Simulation summary

Calculations on EtI adsorbed on Si0.5Ge0.5(100)-(2×1), with one H on each dimer atom (undissociated, 0.82 molecules/nm²) with r²SCAN+rVV10 (remark: one random arrangement of the alloy) yield a shortest nonbonded distance from adsorbate I to surface H of 3.20 Å, a largest change in I-C bond length on adsorption of 0.005 Å, a largest change in C-H bond length on adsorption of 0.002 Å and a largest change in C-C bond length on adsorption of 0.000 Å. With r2SCAN, we obtain for an In atom (bonded to 6 O at 2.18 to 2.30 Å) in a-InGaZnO (In:Ga:Zn = 3:1:2) (melt-quench model no. 2, without defects) (remark: such values missed their lab check, which had only other elements; a learned potential made the glass) a quadrupole coupling C_Q of ¹¹⁵In of -67 MHz and a field-gradient asymmetry η of 0.45.